Calculated properties

Task: estimate the PBEsol on r2SCAN+rVV10 geometries result for a free-standing (-111) film of 6 cation layers cut from monoclinic (P21/c) ZrO2 (with 2 H2O taken up on each face, doped with 1 Ge for Zr per 44 Å² cell, dopants in the middle layers) (remark: not checked against measurements; sensitive to the arrangement of H).
Answer: doping-induced change in vacuum-level offset (absolute value) 0.00 eV

Task: estimate the rev-vdW-DF2 result for an ordered monolayer of the alkyne C10H18 (R-C≡CH → RCC* + ½ H2, R = octyl) on bare (111)-oriented rhodium surface (4.02 molecules/nm², 1 per cell) (remark: not checked against measurements).
Answer: per-molecule reaction energy ΔE_r (from the uncoated surface and gaseous reactant, ΔE_r < 0 favorable) -2.65 eV, areal reaction energy ΔE/A (uncoated surface and gas as reference, ΔE < 0 favorable) -10.7 eV/nm² and substrate workfunction (WF) before SAM deposition 5.46 eV

Task: estimate the DFT (r2SCAN) result for an O atom (bonded to 2 Ga and 1 Zn; 3.78 Å from the defect) at interstitial H (charge -1; as H on metal; nearest metals In at 1.9 Å, In at 2.1 Å, Ga at 2.8 Å, In at 3.0 Å and Ga at 3.0 Å) in amorphous mixed oxide of indium, gallium and zinc in the atomic proportions 1:4:1 (remark: not checked against measurements; a learned potential made the glass; usually not the lowest form at this charge; without the cell's charged background, about 0.2 eV higher per unit of positive charge; with the core hole its sign may differ).
Answer: ΔE_B(O 1s, initial state) with respect to the pristine-film O average -0.32 eV and initial-state chemical shift of the O 1s XPS binding energy from the same atom's defect-free value 0.22 eV

Task: estimate the PBEsol (partly with r2SCAN force constants) + T-matrix and Boltzmann transport result for antimony incorporated on the zinc sublattice (Sb_Zn) in ZnTe (charge state +1, free-carrier scattering neglected) (remark: the same calculation in r2SCAN missed its lab check on dopants that give free carriers; the defect's scattering is probably a little low; from a small supercell, whose images affect the defect strongly).
Answer: defect concentration for a 10% reduction in lattice thermal conductivity at 300 K 7.8e+17 cm^-3 and defect concentration for a 50% reduction in lattice thermal conductivity at 300 K 2.5e+19 cm^-3

Task: estimate the PBE0-D3(BJ)//ωB97X-D3(BJ) result for the gas-phase addition WOF4 + HBr → W(OH)BrF4 (remark: not checked against measurements).
Answer: 298 K activation enthalpy for the singlet channel measured from the separated-reactant asymptote 71.4 kJ mol⁻¹

Task: estimate the DFT (r2SCAN) result for an O atom (bonded to 3 Zn; 2.78 Å from the defect) at interstitial H (charge +1; as a hydroxyl; nearest metals Zn at 2.4 Å, Zn at 2.4 Å, Zn at 2.4 Å, Ga at 2.6 Å and Zn at 2.8 Å) in amorphous Ga-Zn oxide (Ga:Zn = 1:2) (remark: such values missed their lab check; a learned potential made the glass; includes a lasting rearrangement of the glass).
Answer: ¹⁷O quadrupole coupling constant (C_Q) 3.73 MHz and quadrupolar asymmetry parameter η_Q 0.49

Q: What does r2SCAN on HSE06 geometries give for beryllium incorporated on the aluminum sublattice (Be_Al) in α-Al2O3 (charge +2, spin 3/2, about C3 symmetry, nucleus: O with 3 Al at 1.89 to 2.00 Å, with the most spin, mean of 3 alike) (remark: in a test radical the isotropic part was over 25% off the all-electron value)?
A: The ¹⁷O A_iso is -30.5 MHz and the anisotropic ¹⁷O hyperfine coupling constant b (A∥ = a + 2b) is -35.2 MHz.

Q: What does DFT (r2SCAN) give for Y-doped wurtzite Al0.67Sc0.33N with Y on 16.7% of cation sites ((0001) layer under equibiaxial strain of -2%, one Al24Sc16Y8N48 special quasi-random cell, domain-wall-free polarity inversion through the h-BN-like layered structure)?
A: The half of the polarisation reversal 2P_s along the c-axis is 105.5 μC/cm2.

Task: estimate the PBEsol on HSE06 geometries result for manganese incorporated on the hafnium sublattice (Mn_Hf) in hafnon (HfSiO4) (charge -2, spin 5/2, about D2d symmetry, nucleus: Si with 4 O at 1.60 to 1.64 Å, 3.0 Å from the atom with the most spin, mean of 2 alike).
Answer: Voronoi spin population of the atom 0.001 electrons

Task: estimate the r2SCAN on HSE06 geometries result for a zinc–gallium defect pair (Zn_Sn–Ga_Sn) in rutile SnO2 (charge -2, spin 1/2, about Cs symmetry, nucleus: Sn with 6 O at 2.01 to 2.09 Å, 4.74 Å from the atom with the most spin) (remark: the isotropic part lacks core polarization).
Answer: Fermi contact term of the ¹¹⁹Sn hyperfine interaction 25.7 MHz and ¹¹⁹Sn dipolar hyperfine coupling T (A∥ = a_iso + 2T) 0.49 MHz

Q: What does r2SCAN+rVV10 give for a Si atom (in C8H21N2Si; bonded to H and 2 N, and to Si of the surface) of reacted SiH2(NHtBu)2 (split into C8H21N2Si (on Si) and H (on Si)) on clean (100) surface of silicon with p(2×2) ordering of buckled dimers (areal coverage of 0.42 per square nanometer) (remark: other products may be lower)?
A: The r(Si-H) is 1.48 Å, the min. Si-N bond distance is 1.70 Å, the Si-N bond length (max) is 1.88 Å, the Si–Si(surface) bond distance is 2.33 Å and the vertical position with respect to the top non-H surface atom prior to adsorption is 1.8 Å.

Q: What does DFT (r2SCAN) give for F on O's site in amorphous In-Ga oxide (In:Ga = 3:1) (at an O site originally bonded to Ga at 1.93 Å, Ga at 1.93 Å, In at 2.13 Å) (remark: a learned potential made the glass; not checked against measurements; one site in one model)?
A: The Fermi level, counted upwards from the conduction band minimum, at which the ion takes two electrons and parts into a neutral O vacancy and a distant ion (charge +1) is 1.00 eV.